Computed values

ordered SrTe$_{0.5}$Se$_{0.5}$ (R$\bar{3}$m, no. 166)
functional: r²SCAN+rVV10
average QTAIM atomic volume of Sr: 20.1 Å^3
average QTAIM atomic volume of Te: 51.0 Å^3
average QTAIM atomic volume of Se: 43.2 Å^3

Y$_{3}$Co$_{2}$Zn$_{4}$ (C2/m, no. 12)
functional: DFT (r2SCAN)
largest sphere-integrated spin magnetic moment: 1.61 Bohr magnetons